{"compound": "amorphous SiO2 with 4.1 OH per nm²", "system": "band of the N-C stretch of CH2 bonded to C and N (mixed with the N-C stretch of CH3 bonded to N; C-C stretch of CH3 bonded to C; the 2nd highest in wavenumber of 3 such; one mode per cell) at the reacting site before the step O-H* + O-Hf(NEtMe)3* → (O)2Hf(NEtMe)2* + HNEtMe (earlier: Hf(NEtMe)4 binds at O-H and loses NEtMe as HNEtMe), 1.5 nm² cell", "method": "rev-vdW-DF2", "remark": "one small patch, and a learned potential made the glass", "mean length of the stretching bonds [Å]": 1.462}